{"formula": "Sc5AuAl4", "sg": "No. 123", "case": "197Au Mössbauer spectrum", "xc": "r2SCAN", "QS(Au) [mm/s]": -0.48, "gold electric field gradient (Vzz) [×10²¹ V/m²]": -4.50, "electric field gradient asymmetry η at the gold nucleus": 0.00}
{"formula": "palladium dioxide", "sg": "No. 58", "xc": "HSE06 with spin–orbit coupling", "intrinsic σ/τ at 600 K [×10¹⁸ per Ω m s]": 1.5e-05, "intrinsic σ/τ at 900 K [×10¹⁸ per Ω m s]": 0.0034}
{"formula": "La3IrSn3", "sg": "No. 12", "xc": "r2SCAN", "iridium electric field gradient (Vzz) [×10²¹ V/m²]": 14.8, "electric field gradient asymmetry η at the iridium nucleus": 0.14, "magnitude of CQ(Ir) [MHz]": 292, "highest-frequency Ir NQR line [MHz]": 146}
{"formula": "BaAgBiTe3", "sg": "No. 11", "xc": "r2SCAN+rVV10 and r2SCAN", "polaron mass for electrons [m0]": 0.34, "polaron mass for holes [m0]": 1.7}
{"formula": "CaLaIr4Ga4", "sg": "P4/mmm", "case": "193Ir Mössbauer spectrum", "xc": "r2SCAN", "QS(Ir) [mm/s]": 2.95, "iridium electric field gradient (Vzz) [×10²¹ V/m²]": 19.1, "electric field gradient asymmetry η at the iridium nucleus": 0.02}
{"formula": "Ga2SiS", "sg": "No. 122", "case": "Gd substituting for Ga", "xc": "r2SCAN with HSE06 band edges", "remark": "4f levels left out", "(+/0) charge transition level above the VBM [eV]": 0.55, "donor ionization energy (+/0) [eV]": 1.57, "(0/-) charge transition level below the CBM [eV]": 0.19}
{"formula": "Ca2Mn2P2N", "sg": "No. 12", "xc": "r2SCAN with spin–orbit coupling", "magneto-crystalline anisotropy energy density K_MCA [MJ/m³]": 0.031, "magnetocrystalline energy [meV per magnetic atom]": 0.011}
{"formula": "Rb2AuAsS4", "sg": "P21/m", "xc": "r2SCAN+rVV10", "gold electric field gradient (Vzz) [×10²¹ V/m²]": -55.0, "electric field gradient asymmetry η at the gold nucleus": 0.45, "magnitude of CQ(Au) [MHz]": 728, "highest-frequency Au NQR line [MHz]": 376}
{"formula": "Sr2AuGaP", "sg": "P21/m", "case": "197Au Mössbauer spectrum", "xc": "r2SCAN+rVV10", "QS(Au) [mm/s]": 5.35, "gold electric field gradient (Vzz) [×10²¹ V/m²]": 48.0, "electric field gradient asymmetry η at the gold nucleus": 0.56}
{"formula": "PbI2/HfNCl van der Waals heterostructure", "xc": "r2SCAN+rVV10 with HSE06 band edges", "ΔEc (PbI2 relative to HfNCl) [eV]": -0.211}
{"formula": "Ti3PtC", "sg": "No. 167", "xc": "r2SCAN", "platinum electric field gradient (Vzz) [×10²¹ V/m²]": -10.9, "electric field gradient asymmetry η at the platinum nucleus": 0.00}
{"formula": "calcium indate", "sg": "No. 227", "case": "Cl substituting for O, in the growth that favours it most", "xc": "r2SCAN with HSE06 band edges", "defect formation energy with EF halfway between the VBM and CBM [eV]": -0.02}
{"formula": "LaRuSbO6", "sg": "P312", "xc": "r2SCAN", "electron eff. mass (ab plane) [m0]": 2.8}
{"formula": "K2Fe(AsO4)2", "sg": "No. 147", "xc": "r2SCAN with spin–orbit coupling", "magneto-crystalline anisotropy energy density K_MCA [MJ/m³]": 0.71, "magnetocrystalline energy [meV per magnetic atom]": 0.89}
{"formula": "film of CoSi2(111) on Si(111)", "xc": "r2SCAN+rVV10", "interfacial dipole shift [eV]": 0.49}
{"formula": "Ca6MgRh2", "sg": "No. 71", "xc": "r2SCAN", "enthalpy of formation [eV atom⁻¹]": -0.27}
{"formula": "AgTeSeO6", "sg": "C2/c", "xc": "r2SCAN", "enthalpy of formation [eV atom⁻¹]": -0.58}
{"formula": "InAlSb2", "sg": "No. 122", "case": "Sb-site vacancy", "xc": "DD-RSH-CAM", "(+/-) charge transition level above the VBM [eV]": 0.64, "(+/-) charge transition level below the CBM [eV]": 0.78, "(-/3-) charge transition level above the VBM [eV]": 1.14, "(-/3-) charge transition level below the CBM [eV]": 0.28}
{"formula": "Mo2O4(P2O7)", "sg": "No. 62", "case": "O-site vacancy, site 4c at 0.05 0.25 0.08", "xc": "HSE06", "remark": "further charges may be stable", "donor ionization energy (+/0) [eV]": 1.11}
{"formula": "NaHg2O2Cl", "sg": "No. 180", "xc": "r2SCAN", "magnitude of CQ(Hg) [MHz]": 596, "highest-frequency Hg NQR line [MHz]": 298}
{"formula": "La2IrPd3Si4", "sg": "No. 115", "case": "193Ir Mössbauer spectrum", "xc": "r2SCAN", "QS(Ir) [mm/s]": -1.85, "iridium electric field gradient (Vzz) [×10²¹ V/m²]": -12.0, "electric field gradient asymmetry η at the iridium nucleus": 0.00}
{"formula": "SrCu2O2(100)/GeSb2Te4(0001) stack", "xc": "r2SCAN+rVV10 with HSE06 band edges", "remark": "this method missed its lab check", "ΔEc (SrCu2O2 relative to GeSb2Te4) [eV]": 2.31}
{"formula": "iron orthosilicate", "sg": "No. 148", "case": "at 300 K", "xc": "r2SCAN+U", "upper cut-off frequency enclosing 50% of the integrated spectral thermal conductivity κ(ω) for 100 nm grains [1/cm]": 118, "upper cut-off frequency enclosing 90% of the integrated spectral thermal conductivity κ(ω) for 100 nm grains [1/cm]": 291}
{"formula": "Zr2NiAs2", "sg": "No. 194", "case": "free holes", "xc": "HSE06 with spin–orbit coupling", "300 K Seebeck coefficient when doped to 1e+21 carriers per cubic centimeter [uV/K]": -3}
{"formula": "CaCu5-type GdCo5", "xc": "r2SCAN", "gadolinium 5d density of states at the Fermi energy per eV per gadolinium atom": 0.37, "gadolinium 4f density of states at the Fermi energy per eV per gadolinium atom": 0.017, "cobalt 3d density of states at the Fermi energy per eV per cobalt atom": 0.85}
{"formula": "cubic Laves phase LuIr2", "xc": "r2SCAN", "iridium electric field gradient (Vzz) [×10²¹ V/m²]": -21.8, "electric field gradient asymmetry η at the iridium nucleus": 0.00, "magnitude of CQ(Ir) [MHz]": 430, "highest-frequency Ir NQR line [MHz]": 215}
{"formula": "a-Bi24.2La7.9Nb5.7O62.3", "xc": "r2SCAN+U with HSE06's shift", "remark": "a learned potential made the glass", "computed Tauc bandgap Eg [eV]": 3.251, "optical constant n at 633 nm": 2.295}
{"formula": "BiMnInO6", "sg": "No. 163", "xc": "r2SCAN with spin–orbit coupling", "Mn orbital magnetic moment (spin quantization axis along [−0.12 0 1]) [μ_B]": -0.017, "Mn orbital magnetic moment (spin quantization axis along [1 0 0.04]) [μ_B]": -0.016}
{"formula": "hexagonal Ga2S3", "sg": "P61", "case": "electrons", "xc": "HSE06 with spin–orbit coupling", "900 K Seebeck coefficient when doped to 1e+18 carriers per cubic centimeter [uV/K]": -493, "900 K Seebeck coefficient when doped to 1e+19 carriers per cubic centimeter [uV/K]": -300, "900 K Seebeck coefficient when doped to 1e+20 carriers per cubic centimeter [uV/K]": -146, "900 K Seebeck coefficient when doped to 1e+21 carriers per cubic centimeter [uV/K]": -90}
{"formula": "La2MnIr3As4", "sg": "P-4m2", "xc": "r2SCAN", "electric field gradient asymmetry η at the manganese nucleus": 0.21}
{"formula": "film of Cu2CdSiTe4(001) on AgLaOS(001)", "xc": "r2SCAN+rVV10", "work of separation (WoS) [J m-2]": 0.75, "interfacial dipole shift [eV]": -0.71}
{"formula": "Hf2Mn5B4", "sg": "No. 69", "xc": "r2SCAN with spin–orbit coupling", "magneto-crystalline anisotropy energy density K_MCA [MJ/m³]": 0.35, "magnetocrystalline energy [meV per magnetic atom]": 0.068}